Compound & Symmetry & System & Functional & Remark & Formation energy from the elements [eV per atom] \\
\hline
AgAuGa2Se4 & Aem2 & - & DFT (r2SCAN) & - & -0.42 \\
orthorhombic MnFeSn & Pnma & - & hybrid DFT (HSE06) & doubtful & 0.01 \\
triclinic InGa$_3$Al$_2$As$_2$Sb$_4$ & P1 & ordered P1 structure with 36% unlike-atom pairs & hybrid DFT (HSE06) & - & -0.31 \\
Sn4PbHgSe6 & C2/m & - & DFT (r2SCAN) & - & -0.39 \\